Simulation summary

ZnWN2 (P63/mmc) by DFT-r2SCAN → total magnetic moment per atom 0.00 Bohr magnetons per atom
In3AlS6 (I41/amd) by DFT-HSE06 → total magnetic moment per atom 0.00 Bohr magnetons per atom
Au2InTe6 (P-31m) by DFT-r2SCAN → total magnetic moment per atom 0.00 Bohr magnetons per atom
TiSn4O10 (P-1) by r2SCANh → total magnetic moment per atom 0.00 Bohr magnetons per atom
Ca2Be(SeO4)F4 (I-4m2) by DFT-r2SCAN → total magnetic moment per atom 0.00 Bohr magnetons per atom
Ni3SnBi (Pnma) by r2SCAN+rVV10 → total magnetic moment per atom 0.00 Bohr magnetons per atom
HgZn2BeTe4 (I-42m) by DFT-r2SCAN → total magnetic moment per atom 0.00 Bohr magnetons per atom
CuGaSnSeS3 (C2/m) by DFT-HSE06 → total magnetic moment per atom 0.00 Bohr magnetons per atom